{"compound": "amorphous oxide with a metal composition of In:Ga:Zn = 4:2:3", "system": "O atom (neighbours Ga at 1.91 Å (which has 4 O), Zn at 2.03 Å (4 O), In at 2.11 Å (4 O), In at 2.22 Å (5 O); 2.43 Å from the defect) at an O vacancy (charge +2; the missing O was bonded to 2 In, 1 Ga and 1 Zn; nearest metals In at 2.0 Å, Zn at 2.3 Å, Ga at 2.3 Å, In at 2.7 Å and In at 3.4 Å)", "method": "r2SCAN with half a core hole", "remark": "such values missed their lab check; a learned potential made the glass; the structure isn't a minimum in HSE06", "O K-edge absorption onset shift relative to the same atom without the defect [eV]": 0.35, "O K-edge absorption centroid shift relative to the same atom without the defect [eV]": 0.15}
{"compound": "SiH2F2 adsorbed on Si-terminated HfSi(210) (axes b < c < a)", "method": "RPBE//rev-vdW-DF2", "remark": "the same calculation in rev-vdW-DF2 missed its lab check on binding energies; some starts fell apart, so it may be short-lived", "harmonic free energy of adsorption at 10 Pa and 200 °C [eV]": 0.58, "harmonic free energy of adsorption at 10 Pa and 300 °C [eV]": 0.84, "harmonic free energy of adsorption at 10 Pa and 400 °C [eV]": 1.10}